With HSE06, we obtain for a (210)-oriented surface of Cs₃SbS₃ (P2₁3, no. 198) (terminated by Cs over 2 S, from the bulk band edges) an ionization potential (IP) of 4.4 eV.
With r²SCAN with HSE06 band edges, we obtain for v_La in AgLa₃SiS₇ (P6₃, no. 173) (under the most favorable growth conditions for the defect) (remark: further charges may be stable) a defect formation enthalpy with the Fermi energy at midgap of 1.60 eV.
With HSE06, we obtain for N_O in In₂MoO₁₀Te₂ (P2₁/c, no. 14) (4e Wyckoff site, (x, y, z) = (0.08, 0.05, 0.33)) a (−1/0) defect level above the top of the valence band of 1.46 eV and a (−1/0) defect level below the bottom of the conduction band of 2.46 eV.
With r²SCAN with HSE06 band edges, we obtain for Li_Sr in Al₂SrSb₂O₇ (R32, no. 155) (under the most favorable growth conditions for the defect) (remark: further charges may be stable) a defect formation enthalpy with the Fermi energy at midgap of 2.54 eV.
With r²SCAN, we obtain for a (112̄1)-oriented surface of Ga₂Ir₃Y (P6/mmm, no. 191) (terminated by Ir over YIr₂Ga₂) a work function of 4.8 eV.
Calculations on dilute B_Si in Au₂SrSi₂ (I4/mmm, no. 139) with r²SCAN (remark: with a chemical potential of 0.0 eV for the replaced atom) yield a heat of solution with respect to the pure elemental solute of 1.70 eV.
Calculations on Ta vacancy in Sr2TaN3 (C2/c) with HSE06 yield a (+1/+3) defect level above the top of the valence band of 1.22 eV, a (+1/+3) defect level below the bottom of the conduction band of 2.29 eV, a (0/+1) defect level above the top of the valence band of 1.79 eV, a (0/+1) defect level below the bottom of the conduction band of 1.72 eV, a (−1/0) defect level above the top of the valence band of 2.64 eV and a (−1/0) defect level below the bottom of the conduction band of 0.87 eV.
Calculations on Fe_Mg in monoclinic WMgO₄ with r²SCAN with HSE06 band edges (remark: further charges may be stable) yield a free-to-bound emission linewidth at 300 K (hole capture in charge state 0) of 0.57 eV.
With r²SCAN with HSE06 band edges, we obtain for Sn on In's site in LiInMo3O8 (P3m1) (in the growth that favours it most) (remark: further charges may be stable) a defect formation enthalpy with the Fermi energy at midgap of -0.12 eV.
With r²SCAN with HSE06 band edges, we obtain for v_Si in 3C-SiC (F4̄3m, no. 216) (under the most favorable growth conditions for the defect) (remark: further charges may be stable) an E_f(q = +2, E_F = E_VBM) of 3.04 eV.
With r²SCAN+U, we obtain for a (110)-oriented surface of beta-CoSO₄ (terminated by O over O, from the bulk band edges) an ionization potential (IP) of 8.2 eV.
Calculations on CrScSr₃O₆ (R3̄c, no. 167) with r²SCAN+U yield an enthalpy of formation of -3.2 eV per atom.
Calculations on a (201̄)-oriented surface of In₂Ag₂Se₃S (C2, no. 5) (terminated by Ag over S and, on the other side, terminated by Se over In, Se and In) with r²SCAN+rVV10 yield an average surface energy of the two slab faces of 0.49 J/m² and a half the trace of the mean surface stress tensor (tensile positive) of 0.0 N/m.
With HSE06, we obtain for Mg_Ga in inverse spinel Ga₂MgO₄ (Imma, no. 74) (crystallographic site 4a located at 0, 0, 0) (remark: further charges may be stable) a (−1/0) defect level above the top of the valence band of 0.71 eV and a (−1/0) defect level below the bottom of the conduction band of 3.84 eV.
With HSE06, we obtain for a (202̄1)-oriented surface of Ba₂NO₆H₃ (P6̄2m, no. 189) (terminated by a half-occupied layer of OH over O, from the bulk band edges) an ionization potential (IP) of 6.6 eV.
Calculations on a random alloy of Cu₂Zn₀.₀₈₃Mg₀.₉₁₇SiSe₄ (Pmn2₁, no. 31) with r²SCAN yield a ΔE_mix of 0.3 meV atom⁻¹, a mixing enthalpy interaction parameter of 0.033 eV per shared site, a density of 4.73 g/cm3 and a relative volume of mixing ΔV_mix/V_Vegard of 0.0 %.